Within r2SCAN+rVV10, AlSiTe (C2/m, #12) is found to have a computed band gap of 1.1 eV.
Within SOGGA11-X, ordered AlP0.25As0.75 (Pmm2, #25) (-1.5% uniaxial strain along [001]) is found to have a computed band gap of 3.7 eV.
Measurements on NiAs2 (Pnnm) find a band gap of 0.05 eV (β, rammelsbergite, marcasite type, ceramic, approximate thermal gap from 400-500 K data, sintered sample, resistivity versus temperature). rammelsbergite (NiAs2) (Pnnm) was studied in r2SCAN meta-GGA, where its computed band gap equals 0.0 eV.
Within HSE06 hybrid DFT, CdBe4SSe4 (I-4m2, #119) is found to have a computed band gap of 3.2 eV.
Within r2SCAN meta-GGA, NaMoAl2F6 (Fm-3m, #225) (on the lattice of NaMoTl2F6) is found to have a computed band gap of 1.2 eV.
ScCu2Sn3 (P6/mmm, #191) (on the lattice of ScCu2Al3) was studied in r2SCAN+SOC, where its computed band gap equals 0.0 eV.
KLiS (P-6m2, #187) was studied in QSGW, where its computed band gap equals 5.1 eV.
NaAg3HfS4 (P-43m, #215) was studied in HSE12s, where its computed band gap equals 2.5 eV.